Computed values

one-shot HSE06 on r²SCAN+rVV10 orbitals and geometries run on free-standing (112) slab of tetragonal (P42/nmc) ZrO₂ with 8 cation layers, indexed in a 3.6 × 3.6 × 5.2 Å basis, double-sided H₂O adsorption, 5 per side per 37 Å² cell (remark: this method missed its lab check; it may have no barrier to the lower form; some molecules are loosely bound and turn easily; sensitive to the arrangement of H; only metastable; the k-mesh can miss a band edge) finished: ionisation energy (from the bulk band edge, mean of both faces) = 6.74 eV
r²SCAN+rVV10 run on a free-standing (011) film of 8 cation layers cut from monoclinic (P21/c) HfO2, with 2 H2O taken up on each face per 37 Å² cell (remark: the same calculation in HSE06 missed its lab check; sensitive to the arrangement of H; the k-mesh can miss a band edge) finished: ionisation energy (from the bulk band edge, mean of both faces) = 6.78 eV
r²SCAN+rVV10 run on a free-standing (111) film of 5 cation layers cut from non-polar orthorhombic (Pbcn) Hf0.5Zr0.5O2, indexed on a 4.9 × 5.7 × 5.2 Å cell, Hf and Zr in alternate planes, at +1.5% biaxial strain, bare (remark: the same calculation in HSE06 missed its lab check; the k-mesh can miss a band edge) finished: ionisation energy (from the bulk band edge, face with the higher vacuum level) = 7.68 eV, ionisation energy (from the bulk band edge, face with the lower vacuum level) = 7.57 eV